Calculated properties

- LiNdOSe in P4/nmm: DFT-r2SCAN electron mass (in the ab plane) 0.34 m_e, electron mass (along c) 1.6 m_e
- Pd9Mn2Y in P4/mmm: DFT-r2SCAN nearest neighbours (Mn–Pd) 2.74 Å, nearest neighbours (Pd–Pd) 2.74 Å, nearest neighbours (Y–Pd) 2.82 Å